DFT results

According to HSE06 hybrid DFT, CsK2OCl (P4/mbm) has a V/N of 30.5 A^3/atom. According to r2SCAN meta-GGA, the neutral oxygen vacancy in cubic UO2 (24-atom cell) (remark: doubtful) has a density of electronic states g(E) within roughly 0.4 eV on either side of the Fermi level of 1.575 states/eV per atom and a degree of spin polarisation around EF of 91.77 %. According to r2SCAN meta-GGA, ordered Hf0.5Ti0.5N (R-3m) has an a-axis length of 3.119 Å and a c lattice constant of 15.12 Å. At the GGA-PBEsol level, Ir2RhAl8 (Immm) (remark: without LO-TO splitting) shows a highest optical phonon frequency at Γ of 387 cm^-1.